compound; symmetry; method; result
BaLa2TeO7; P2_1/c, no. 14; r2SCAN; "electron density-of-states effective mass 0.82 m0; effective density of states in the conduction band at room temperature 1.9e+19 per cm³; E_CB2 − E_CB1 0.19 eV; effective mass of holes 5.7 m0; DOS effective mass m*_DOS (holes) 6.8 m0; effective density of states at the valence band edge at room temperature 4.4e+20 per cm³"
CaAg(SeO3)2; C2/c, no. 15; r2SCAN; "electron density-of-states effective mass 12 m0; effective density of states in the conduction band at room temperature 1e+21 per cm³; ΔE to next CB (same spin) 0.00 eV; DOS effective mass m*_DOS (holes) 16 m0; effective density of states at the valence band edge at room temperature 1.6e+21 per cm³; VB1–VB2 splitting in the spin channel of the VBM 0.00 eV"
Rb2KMg2F7; I4/mmm, no. 139; r2SCAN; "electron density-of-states effective mass 0.59 m0; effective density of states in the conduction band at room temperature 1.1e+19 per cm³; E_CB2 − E_CB1 1.50 eV; effective mass of holes 12 m0; DOS effective mass m*_DOS (holes) 15 m0; effective density of states at the valence band edge at room temperature 1.5e+21 per cm³"
RbPbMn2Cl8; P-3, no. 147; r2SCAN+U+rVV10; "electron density-of-states effective mass 0.53 m0; effective density of states in the conduction band at room temperature 9.6e+18 per cm³; ΔE to next CB (same spin) 4.74 eV; opposite-spin CB edge relative to the overall CB minimum 4.02 eV; effective mass of holes 5.2 m0; DOS effective mass m*_DOS (holes) 6.5 m0"
Tl3TbEr2Se6; C2/m; r2SCAN+rVV10; "electron density-of-states effective mass 2.5 m0; effective density of states in the conduction band at room temperature 1e+20 per cm³; E_CB2 − E_CB1 0.01 eV; effective mass of holes 0.28 m0; DOS effective mass m*_DOS (holes) 0.31 m0; effective density of states at the valence band edge at room temperature 4.3e+18 per cm³"
Rb2CaV2O7; P2_1/c, no. 14; r2SCAN; "electron density-of-states effective mass 14 m0; effective density of states in the conduction band at room temperature 1.3e+21 per cm³; E_CB2 − E_CB1 0.00 eV; effective mass of holes 5.8 m0; DOS effective mass m*_DOS (holes) 5.3 m0; effective density of states at the valence band edge at room temperature 3.1e+20 per cm³"
MgHgNiF6; P-31c, no. 163; r2SCAN+U; "electron density-of-states effective mass 0.56 m0; effective density of states in the conduction band at room temperature 1.1e+19 per cm³; ΔE to next CB (same spin) 1.07 eV; effective mass of holes 7.9 m0; DOS effective mass m*_DOS (holes) 14 m0; effective density of states at the valence band edge at room temperature 1.2e+21 per cm³"
CrF5; Pnma, no. 62; r2SCAN+U+rVV10; "electron density-of-states effective mass 18 m0; effective density of states in the conduction band at room temperature 2e+21 per cm³; ΔE to next CB (same spin) 0.00 eV; effective mass of holes 12 m0; DOS effective mass m*_DOS (holes) 22 m0; effective density of states at the valence band edge at room temperature 2.6e+21 per cm³"
ThZr2F12; C2/m; r2SCAN; "electron density-of-states effective mass 3.2 m0; effective density of states in the conduction band at room temperature 1.4e+20 per cm³; E_CB2 − E_CB1 0.18 eV; effective mass of holes 18 m0; DOS effective mass m*_DOS (holes) 21 m0; effective density of states at the valence band edge at room temperature 2.5e+21 per cm³"
CaMn2(P2O7)2; P1, no. 1; r2SCAN+U; "electron density-of-states effective mass 5.2 m0; effective density of states in the conduction band at room temperature 3e+20 per cm³; ΔE to next CB (same spin) 0.45 eV; opposite-spin CB edge relative to the overall CB minimum 2.01 eV; effective mass of holes 7.2 m0; DOS effective mass m*_DOS (holes) 7.0 m0"
Rb3TlW2S8; P-3m1; r2SCAN+rVV10; "electron density-of-states effective mass 2.5 m0; effective density of states in the conduction band at room temperature 9.8e+19 per cm³; E_CB2 − E_CB1 0.16 eV; effective mass of holes 1.3 m0; DOS effective mass m*_DOS (holes) 2.1 m0; effective density of states at the valence band edge at room temperature 7.8e+19 per cm³"
RbScGeCl6; P312; r2SCAN+rVV10; "electron density-of-states effective mass 25 m0; effective density of states in the conduction band at room temperature 3.2e+21 per cm³; E_CB2 − E_CB1 0.00 eV; effective mass of holes 18 m0; DOS effective mass m*_DOS (holes) 16 m0; effective density of states at the valence band edge at room temperature 1.6e+21 per cm³"